Calculated properties

formula & space group & theory & result \\
\hline
CrBAsO & Pmc2₁, orthorhombic & r2SCAN & electrons per atom (filled shells, As 4p) 3.3; band centre from the Fermi level (filled shells, As 4p) -4.12 eV; electrons per atom (filled shells, O 2p) 4.6; band centre from the Fermi level (filled shells, O 2p) -7.74 eV \\
Mo₂Rh₃Pt₃ & Pm, monoclinic & r2SCAN & electrons per atom (filled shells, Mo 4d) 5.1; band centre from the Fermi level (filled shells, Mo 4d) -3.47 eV; electrons per atom (filled shells, Rh 4d) 8.2; band centre from the Fermi level (filled shells, Rh 4d) -3.20 eV; electrons per atom (filled shells, Pt 5d) 8.8; band centre from the Fermi level (filled shells, Pt 5d) -4.29 eV \\
La₂RuIr₃ & P6₃/mmc, hexagonal & r2SCAN & electrons per atom (filled shells, Ir 5d) 7.9; band centre from the Fermi level (filled shells, Ir 5d) -2.72 eV \\
Sr₄PtN & C2/c, monoclinic & r2SCAN & electrons per atom (filled shells, Pt 5d) 9.6; band centre from the Fermi level (filled shells, Pt 5d) -2.75 eV; electrons per atom (filled shells, N 2p) 4.8; band centre from the Fermi level (filled shells, N 2p) -2.00 eV \\